Q: What does PET-OMat-S+D3(BJ) (machine-learned potential) give for AgNO3 [R-3c] (+4.5% shear strain between [0001] and [11-20])?
A: The strain energy is 0.900 meV atom⁻¹ and the tangential stress is 0.463 GPa.

Q: What does DFT (LDA) give for corundum-type indium sulphide (+3% [0001]/[1-100] shear strain)?
A: The strain energy is 1.253 meV atom⁻¹ and the tangential stress is 0.622 GPa.

Q: What does DFT-PBEsol give for Rb3KI4 [Cmmm] (-2% (001) biaxial strain)?
A: The strain energy is 2.444 meV atom⁻¹ and the mean in-plane stress (negative in compression) is -0.430 GPa.

Q: What does DFT-PBEsol give for Ba3MoO6 [C2/m] (+1% biaxial strain in the (010) plane)?
A: The strain energy is 1.631 meV atom⁻¹ and the mean in-plane stress (negative in compression) is 1.559 GPa.

Task: estimate the DFT-r2SCAN result for Sn4Ge7Si [P3m1] (-3% (0001) biaxial strain) (remark: doubtful).
Answer: strain energy 20.20 meV atom⁻¹

Q: What does DFT-r2SCAN give for PbCO2Cl [C2/m] (+2% (010) biaxial strain)?
A: The strain energy is 2.704 meV atom⁻¹ and the mean in-plane stress (negative in compression) is 1.186 GPa.

Q: What does DFT-PBEsol give for In3Ga2P4Sb [R3m] (+0.8% (0001) biaxial strain)?
A: The strain energy is 1.283 meV atom⁻¹ and the mean in-plane stress (negative in compression) is 1.018 GPa.

Task: estimate the DFT-PBEsol result for Lu2Ti2O7 [C2/m] (+1.5% uniaxial strain along [001]).
Answer: strain energy 1.217 meV atom⁻¹ and uniaxial stress (+ tensile, − compressive) 1.869 GPa

Q: What does PET-OMat-S (machine-learned potential) give for AgMnO2 [C2/m] ((100)-plane biaxial strain: +2%, cell clamped out of plane) (remark: not the ground state)?
A: The strain energy is 10.28 meV atom⁻¹ and the mean in-plane stress (negative in compression) is 5.999 GPa.

Q: What does DFT-r2SCAN give for molybdenum dinitride [P6_3/mmc] (+2.4% [1-100] uniaxial strain, lateral dimensions fixed)?
A: The strain energy is 8.835 meV atom⁻¹ and the uniaxial stress (+ tensile, − compressive) is 12.20 GPa.

Task: estimate the DFT-PBEsol result for NaLiTa2S4 [P-3m1] (-1% (0001) biaxial strain).
Answer: strain energy 2.552 meV atom⁻¹ and mean in-plane stress (negative in compression) -2.331 GPa

Task: estimate the TPSS result for post-perovskite MgGeO3 [Cmcm] (+1% biaxial strain in the (100) plane).
Answer: strain energy 2.229 meV atom⁻¹ and mean in-plane stress (negative in compression) 4.201 GPa

Task: estimate the DFT-r2SCAN result for CsCuS [Cmcm] (+2.4% [010] uniaxial strain, lateral dimensions fixed).
Answer: strain energy 1.909 meV atom⁻¹ and uniaxial stress (+ tensile, − compressive) 0.723 GPa

Task: estimate the DFT-r2SCAN result for trigonal barium silicide [P-3m1] (+2.4% [0001] uniaxial strain, lateral dimensions fixed) (remark: doubtful).
Answer: strain energy 3.358 meV atom⁻¹

Q: What does DFT-PBEsol give for Rb2SeBr4 [I4/mmm] (+2% biaxial strain in the (110) plane, other dimensions held)?
A: The strain energy is 2.041 meV atom⁻¹ and the mean in-plane stress (negative in compression) is 0.417 GPa.

Task: estimate the DFT-r2SCAN result for hexagonal indium(III) nitride (uniaxial [11-20] strain of -2.4%).
Answer: strain energy 4.556 meV atom⁻¹ and uniaxial stress (+ tensile, − compressive) -3.900 GPa